La2Pd6P (R-3m, #166), (0001) surface, slab thickness = 5.7 Å
functional: optB88-vdW
E_vac − EF: 4.5 eV

PtSSe (Cm, #8), atomically thin sheet, 2L
functional: HISS
theoretical energy gap: 1.6 eV

Mg2LaY2 (Cmcm), (001) surface, 5.5 Å film
functional: HSE12s
E_vac − EF: 3.3 eV

Y4As3Te (P63/mmc, #194), iodine dopant on a tellurium site, 1 out of 6
functional: r²SCAN
electronic DOS in a window of about ±0.4 eV centered on the Fermi energy: 0.286 states/eV per atom